Computed values

## Mg4S2SeTe in P4mm
PET-MAD-S 1.6 (machine-learned potential) results
heat of formation: -1.4 eV/atom

## Lu₂TeSeH₂ in P6̄m2, No. 187, 1 + 1 superlattice
PBEsol results
electron band mass: 0.22 m_e